Simulation summary

amorphous In-Zn oxide (In:Zn = 1:1), In atom (bonded to 5 O; to 6 O without the defect; 2.41 Å from the defect) at an O vacancy (charge +2; the missing O was bonded to 3 In and 2 Zn; nearest metals In at 2.0 Å, In at 2.4 Å, Zn at 2.5 Å, Zn at 2.7 Å and In at 2.7 Å); r²SCAN (remark: not checked against measurements; a learned potential made the glass; without the cell's charged background, about 0.2 eV higher per unit of positive charge; with the core hole its sign may differ); initial-state In 1s binding-energy shift (relative to its element's mean in the defect-free film): -0.21 eV; initial-state In 1s binding-energy shift (relative to the same atom without the defect): 0.06 eV
a-InZnO (In:Zn = 1:3), O atom (bonded to 1 In and 3 Zn; 3.15 Å from the defect) at an O vacancy holding one H (charge +1; as H on metal; the missing O was bonded to 1 In and 3 Zn; nearest metals Zn at 1.9 Å, Zn at 1.9 Å, Zn at 2.5 Å, In at 2.7 Å and In at 3.3 Å); LAK on r2SCAN geometries (remark: such values missed their lab check; a learned potential made the glass; the structure isn't a minimum in HSE06); quadrupole coupling C_Q of ¹⁷O: -2.82 MHz
Mo(110)-(2×1) with 0.5 ML of O in threefold hollow sites, surface Mo atom (bonded to O and 10 Mo, and to N and C of the adsorbate; 1.1 Å below the adsorbate-free surface's top heavy atom) beside reacted imidazole (split into C3H3N2 (on Mo) and H (on Mo)), adsorbed at a surface density of 0.89 × 10¹⁴ per cm²; RPBE ΔSCF on r2SCAN+rVV10 geometries (remark: its lab check passed, but had no case like this; other products may be lower); core-level Mo 3d5/2 binding energy (from the Fermi level, calibrated to one measured line): 228.19 eV; core-level Mo 3d5/2 binding-energy shift (relative to the substrate's own line): 0.29 eV
glassy InGaZnO₄, O atom (bonded to 1 In and 2 Ga; 3.59 Å from the defect) at interstitial H (charge -1; as a hydroxyl; nearest metals In at 2.4 Å, Zn at 2.5 Å, Ga at 2.6 Å, Zn at 2.9 Å and In at 3.0 Å); r²SCAN (remark: such values missed their lab check; a learned potential made the glass; the structure isn't a minimum in HSE06; it may ionize in a larger cell; metals trap two of the electrons, and in HSE06 such forms are almost never as stable as charge +1); quadrupole coupling C_Q of ¹⁷O: 4.74 MHz; field-gradient asymmetry η: 0.69
crystalline CdF₂ (Fm-3m), etch reaction CdF2(s) + CH3COOH(g) → CdF(CH3COO)(g) + HF(g); r2SCAN+rVV10; overall reaction energy per atom removed: 2.95 eV
alpha-aluminium oxide, C–N defect pair (C_O–N_O), charge +2, spin 1/2, about C1 symmetry, nucleus: C with 1 N at 1.41 Å, 1 O at 1.49 Å and 3 Al at 2.14 to 2.26 Å, part of the defect and with the most spin; DD-PBE0 on HSE06 geometries; isotropic ¹³C hyperfine coupling a: 95.7 MHz; axial ¹³C hyperfine coupling b (A∥ = a + 2b): 61.8 MHz; net spin on the atom (in its Voronoi cell): 0.554 electrons
reaction Co(iPr-amd)2* → Co(iPr-amd)* + iPr-amd* on Si-terminated CoSi2(111), iPr-amd: N,N'-diisopropylacetamidinate; RPBE//rev-vdW-DF2 (remark: this method puts whole depositions too far uphill; may be bound too weakly, as this method favours another spin); reaction energy (each species adsorbed separately): -2.97 eV
a-InGaZnO (In:Ga:Zn = 4:1:1), In atom (bonded to 5 O; 3.87 Å from the defect) at an O vacancy (charge +2; the missing O was bonded to 3 In and 1 Zn; nearest metals Zn at 2.1 Å, In at 2.4 Å, In at 2.7 Å, In at 2.8 Å and Ga at 3.2 Å); r²SCAN (remark: not checked against measurements; a learned potential made the glass; includes a lasting rearrangement of the glass; without the cell's charged background, about 0.2 eV higher per unit of positive charge; with the core hole its sign may differ); initial-state In 1s binding-energy shift (relative to its element's mean in the defect-free film): 0.12 eV; initial-state In 1s binding-energy shift (relative to the same atom without the defect): 0.01 eV